Simulation summary

Task: estimate the PBEsol ΔSCF on r2SCAN+rVV10 geometries result for a Cl atom (in AlCl2; bonded to Al; Cl-Al 2.08 Å) of reacted AlCl3 (split into AlCl2 (on F and O) and Cl (on Zn)) on fluorinated hexagonal (wurtzite) ZnO(10-10) with a surface F density of 11.9 nm⁻² (coverage = 0.75/nm2) (remark: its lab check passed, but had no case like this; the surface is metastable, as it has a lower form; other products may be lower).
Answer: EB(Cl 2p3/2) (adsorbate-free surface E_vac = 0, calibrated to one experimental line) 205.04 eV

Task: estimate the r2SCAN on HSE06 geometries result for Mo on Ga's site in β-Ga2O3 (C2/m) (charge +2, spin 1/2, on the Ga site with 6 O at a mean 2.00 Å, about Cs symmetry, nucleus: Ga with 4 O at 1.81 to 1.94 Å, 3.38 Å from the atom with the most spin).
Answer: ⁶⁹Ga quadrupolar coupling constant CQ 32.0 MHz and N↑ − N↓ in the atom's Voronoi cell 0.000 electrons

Q: What does r²SCAN give for cation–anion codoped Pca2₁ HfO2 (La on 6.25% of cation sites, H on 3.12% of anion sites) (zero external stress, one Hf30La2O62H2 SQS supercell, one domain, index 1 for the long axis and 3 for the polar axis, pointing along P relative to fluorite) (remark: not checked against measurements)?
A: The second-order elastic constant C11 is 349 GPa, the second-order elastic constant C22 is 384 GPa, the second-order elastic constant C33 is 379 GPa, the second-order elastic constant C23 is 128 GPa, the second-order elastic constant C13 is 102 GPa and the second-order elastic constant C12 is 137 GPa.

Task: estimate the r2SCAN ΔSCF result for an O atom (neighbours Zn at 1.95 Å (which has 4 O), Zn at 1.97 Å (4 O), In at 2.09 Å (6 O), In at 2.47 Å (5 O); 2.95 Å from the defect) at an O vacancy holding one H (charge +1; as H on metal; the missing O was bonded to 1 In and 2 Zn; nearest metals Zn at 1.7 Å, Zn at 1.9 Å, In at 2.2 Å, Zn at 3.3 Å and Zn at 3.5 Å) in amorphous oxide of In and Zn in the atomic ratio 1:1 (remark: not checked against measurements; a learned potential made the glass; without the cell's charged background, about 0.2 eV higher per unit of positive charge).
Answer: ΔBE(O 1s) relative to the O mean in the defect-free film 0.09 eV

Q: What does r2SCAN on HSE06 geometries give for a nearest-neighbor F_{O}–Mg_{Al} pair in corundum (Al2O3) (charge +1, spin 1/2, about C1 symmetry, nucleus: O with 3 Al at 1.88 to 2.08 Å and 1 Mg at 2.22 Å, with the most spin) (remark: HSE06, which gave the structure, may spread the hole too far; in a test radical the isotropic part was over 25% off the all-electron value)?
A: The ¹⁷O isotropic hyperfine coupling constant is -75.0 MHz and the uniaxial hyperfine constant b of the oxygen-17 nucleus (A∥ = a + 2b) is -88.3 MHz.

Q: What does r2SCAN+rVV10 give for the reaction O-H* + TiCp(OMe)3 → O-Ti(C5H5)(OMe)2* + MeOH (first ligand exchange) on low-cristobalite SiO2(101) carrying 4.9 single (Q³) SiOH groups per 100 Å² (in-plane supercell area of 1.63 nm²)?
A: The TS bond length of the new H-O bond is 1.30 Å, the TS bond length of the new Ti-O bond is 2.18 Å, the saddle-point distance R(O···H) of the bond broken in the reaction is 1.11 Å, the saddle-point distance R(Ti···O) of the bond broken in the reaction is 2.16 Å and the lower bound on the magnitude of the unstable-mode frequency at the transition state is 319 1/cm.

Q: What does RPBE//rev-vdW-DF2 give for CH3O-covered Al-terminated NiAl(100) (in-plane cell area 1.0 nm²) (remark: not checked against measurements; the surface itself rearranges; at best metastable in rev-vdW-DF2; may be far too high, as forms that rebuild the surface were set aside)?
A: The average formation energy per adsorbate at a coverage of 13.1 nm⁻², relative to gas-phase CH4, H2O and H2 is 1.39 eV.

Task: estimate the optB88-vdW//rev-vdW-DF2 result for bond cleavage in adsorbed SiBrI yielding SiBr* + I* on the Mo/Si termination of tetragonal MoSi2(110) (remark: the same calculation in rev-vdW-DF2 missed its lab check; no saddle, as the path falls straight to the products).
Answer: energy barrier of the proposed pathway from the adsorbed reactant 0.09 eV

Q: What does r²SCAN give for an ordered alloy formed by replacing 1 out of every 16 Ru atoms with Ca in Ru (P6_3/mmc, hexagonal) (Ru15Ca (P-6m2), uncharged cell, stretched in the [0001] direction with all other strains free to relax) (remark: run without spin, though a magnetic state lies lower at the highest stress)?
A: The true tensile stress at 1% strain is 4.10 GPa, the true tensile stress at 2.5% strain is 9.72 GPa, the true tensile stress at 5% strain is 17.3 GPa, the true tensile stress at 7.5% strain is 22.5 GPa, the true tensile stress at 10% strain is 25.6 GPa and the true tensile stress at 12.5% strain is 27.4 GPa.

Q: What does r2SCAN molecular dynamics give for one impact of a neutral 25 eV Ar atom on fluorinated monoclinic HfO2(-111) with 18.3 × 10¹⁴ F atoms/cm² (55° off-normal incidence, trajectory 1.85 Å from F sitting 1.2 Å above the top and 0.91 Å from F sitting 0.9 Å above the top, 0 K substrate, depths referenced to the uppermost host atom, positive downward, negative above it) (remark: one trajectory, not a mean)?
A: The projectile depth at 165.5 fs is -4.41 Å.

Q: What does rev-vdW-DF2//r2SCAN+rVV10 give for the ligand transfer F* + Zn(CH3)2 → CH3* + ZnF(CH3), which hands CH3 to a top In atom (originally bonded to 6 F) on (01-12) facet of InF3 (surface area of 1.17 nm² per cell) (remark: not checked against measurements; the product has a lower form)?
A: The E_rxn, isolated reactants to isolated products is 0.59 eV and the product desorption energy is 1.79 eV.

Task: estimate the transition-state theory on RPBE result for an isolated Ni adatom at the B-type step (triangular microfacet) on Co(0001) (remark: the same calculation in r2SCAN+rVV10 missed its lab check on barriers; the prefactor is assumed, and may be tenfold off).
Answer: step-edge exchange rate per path for adatom descent at 25 °C 2.1e+08 s⁻¹, step-edge exchange rate per path for adatom descent at 100 °C 1.4e+09 s⁻¹, step-edge exchange rate per path for adatom descent at 250 °C 1.2e+10 s⁻¹ and step-edge exchange rate per path for adatom descent at 400 °C 4e+10 s⁻¹